Calculated properties

* α-cristobalite SiO2(101) with a single-silanol density of 4.9 nm⁻², band of the antisymmetric Mo-Cl stretch of Cl bonded to Mo (one mode per cell) at the reacting site after the step O-MoCl4* + H2O → O-MoCl3(OH)* + HCl (earlier: MoCl5 binds at O-H and loses Cl as HCl), lateral cell size 1.6 nm²: r²SCAN+rVV10 (remark: the product may have lower forms; less sure, as it couples to atoms that were held) proportion of the band due to the named motion 73 %